Simulation summary

lanthanum lutetium niobium oxide (LaLuNb2O8) in Cm by r2SCAN+D3(BJ)-ATM (remark: doubtful: it includes the strain energy of another functional's geometry) -> energy of mixing ΔE_mix (reference states: LaNbO4 and LuNbO4, both in space group Cmc21) 10.78 meV/atom